Simulation summary

compound, case, functional, remark, result
product complex of the gas-phase protolysis CoCp(CO)2 + HI → CoI(CO)2 + CpH, calculated as a singlet, ωB97X-D3(BJ), -, H-C bond distance (bond that forms during the reaction) 1.10 Å; Mayer bond order of the new H–C bond made by the reaction 0.94
reaction BBr3(CO)(g) + e⁻ → BBr2(CO)⁻(g) + Br(g), -, ωB97M-V//ωB97X-D3(BJ), not checked against measurements, minimum energy thermochemically required for the reaction at 0 K 0.90 eV